First-principles data

formula	case	method	remark	core-level Ga 2p3/2 binding-energy shift (relative to the substrate's own line) [eV]	initial-state part of the Ga 2p3/2 shift (relative to the substrate's own line) [eV]	final-state (screening) part of the Ga 2p3/2 shift (relative to the substrate's own line) [eV]
amorphous InGaZnO4 with 6.9 OH per nm²	surface Ga atom (bonded to 5 O; 4.4 Å below the adsorbate-free surface's top heavy atom) beside intact adsorbed Si2Cl6, coverage 0.86 per nm²	r2SCAN ΔSCF on r2SCAN+rVV10 geometries	its lab check passed, but had no case like this; one small patch, and a learned potential made the glass; the surface is metastable, as it has a lower form; at best metastable, as a reacted form is lower; a bond of the surface opens	-0.05	-0.18	0.13